DFT results

Crystal	Space group	System	Functional	Remark	Barrier to long-range 3D migration [eV]
zirconium	P6_3/mmc	interstitial Ru diffusion	r²SCAN	not checked against measurements; activation energies built on it missed their lab check	0.26